Calculated properties

Task: estimate the r2SCAN+D3(BJ) result for the neutral iodine self-interstitial (I$_\text{i}$) in SbSeI (antimony selenoiodide) (Pnma, orthorhombic) (supercell of 24 atoms).
Answer: maximum host-atom displacement 1.654 angstrom